Formula & Space group & System & Method & Remark & Result \\
\hline
Mn2GeBr6 & C2/m & - & HSE06 & doubtful: differences from other cells or methods may come from unequal k-meshes, smearings or other settings & m$_{e}$* 0.60 m_0 \\
trigonal Ir$_{2}$Rh (10$\bar{1}$0) surface & P$\bar{3}$m1 & 9.3 Å film & PBEsol & - & average DOS within approximately ±0.2 eV of the Fermi level 1.254 states/eV per atom \\
HfRh2Cu & P4/mmm & - & r2SCAN & - & average DOS within approximately ±0.4 eV of the Fermi level 0.808 states/eV per atom \\
Ta2Nb2Mn & I4/mmm & neutral Nb vacancy, 25-atom cell & optB86b-vdW & - & average DOS within approximately ±0.4 eV of the Fermi level 0.909 states/eV per atom \\
Ti3CrC4 & R-3m & neutral Ti vacancy (site 2 of 2), 32-atom cell, from the pure elements & r2SCAN+rVV10 & doubtful: it includes the strain energy of another functional's geometry & defect formation enthalpy ΔH$_{f}$ 9.1 eV \\
monoclinic SrPd$_{3}$P & C2/m & Au incorporated on the Pd sublattice (12-fold site), 1 in 18 & PBEsol & - & substitution energy E$_{sub}$ 0.4 eV \\
tetragonal La$_{5}$Se$_{4}$S (110) surface & I4/mmm & 12.0 Å film & PBEsol & - & surface energy γ 0.6 J/m² \\
rhombohedral InGa$_{3}$N$_{2}$As$_{2}$ (11$\bar{2}$0) surface & R3m & 3.6 Å film & PBEsol & - & mean NN distance 2.089 Å; separation of the film's two opposite outermost atomic planes 3.270 Å; min. internuclear distance 1.843 Å \\
monoclinic Zr$_{7}$C$_{3}$N$_{4}$ & C2/m & neutral interstitial N, 42-atom cell, from the pure elements & LDA & doubtful: it includes the strain energy of another functional's geometry & defect formation enthalpy ΔH$_{f}$ 1.3 eV \\
tetragonal Ag$_{3}$Cu$_{2}$ & I4/mmm & Ni incorporated on the Cu sublattice, 1 in 10 & PBEsol & - & average DOS within approximately ±0.4 eV of the Fermi level 0.311 states/eV per atom \\
trigonal TaNbC (11$\bar{2}$0) surface & P3m1 & 6.2 Å film & PBEsol & - & surface energy γ 3.6 J/m² \\
bixbyite In2O3 & Ia-3 & Gd substituting for In (site 2 of 2), 1 in 16 & SevenNet-0 (machine-learned potential) & - & substitution energy E$_{sub}$ -4.5 eV \\
ScOBr & - & Lu incorporated on the Sc sublattice in a sheet, 1 in 8 & PBEsol & - & electron affinity 3.9 eV \\
SbVS4 & P2/m & sheet, 2 layers & r2SCAN+rVV10 & doubtful & average DOS within approximately ±0.2 eV of the Fermi level 0.331 states/eV per atom \\
tetragonal Rb$_{2}$NaHgF$_{6}$ & I4/m & - & r2SCAN & - & V/N 17 Å3/atom \\
tetragonal GdFeSi & P4/nmm & neutral Fe-site vacancy, 24-atom cell & PBEsol & - & average DOS within approximately ±0.4 eV of the Fermi level 0.931 states/eV per atom; spin polarization near the Fermi level -5.89 %; net spin magnetization integrated over the cell 59.02 μB; maximum atom-resolved spin moment 7.066 μB \\